First-principles data

1. LaIn$_2$BiTe$_4$ [No. 10], (001) in-plane biaxial strain of +1.2%: BEEF-vdW strain-induced change in total energy 1.349 meV per atom, avg. in-plane stress (+ = tension) 0.481 GPa